First-principles data

crystal & case & theory & remark & surface stress along the 7.16 Å cell edge (tensile positive) [N/m] & τ⊥ (surface stress normal to the 7.16 Å cell edge, tension positive) [N/m] & magnitude of the surface stress fxy (x along the 7.16 Å cell edge) [N/m] \\
\hline
free-standing (101) slab of tetragonal (P42/nmc) Hf0.5Zr0.5O2 with 5 cation layers & indexed on a 3.6 × 3.6 × 5.2 Å cell, Hf and Zr in alternate planes, with 2 H2O taken up on each face per 45 Å² cell & r2SCAN+rVV10 & not checked against measurements; it may have no barrier to the lower form; only metastable & 2.79 & 3.58 & 0.26 \\